r2SCAN gives amorphous Ge18Sn10Se72 (remark: a learned potential made the glass) a static dielectric constant of 10.024.

r2SCAN+rVV10 predicts that amorphous Si60H19N11C10 at 2.290 g/cm³ (remark: a learned potential made the glass; the alloy has partly unmixed) has a harmonic heat capacity (100 K) of 0.279 J/(g K), a harmonic heat capacity (150 K) of 0.452 J/(g K), a harmonic heat capacity (200 K) of 0.593 J/(g K), a harmonic heat capacity (250 K) of 0.704 J/(g K), a harmonic heat capacity (300 K) of 0.790 J/(g K) and a harmonic heat capacity (400 K) of 0.910 J/(g K).

r2SCAN+rVV10 predicts that amorphous 54HfO2-27SiO2-19ZrO2 (mol%) (remark: a learned potential made the glass; this method failed its lab check; its conductivities tend to be low) has a Allen-Feldman thermal conductivity at 300 K of 0.713 W/(m K) and a thermal diffusivity at 300 K of 0.311 mm²/s.

HSE06 gives Br on N's site in amorphous Si2N2O (remark: this method missed its lab check in oxides; a learned potential made the glass; only 3 of 6 sites gave a value) a standard deviation over sites of the vertical level above valence band (charge -1 to 0) of 0.13 eV.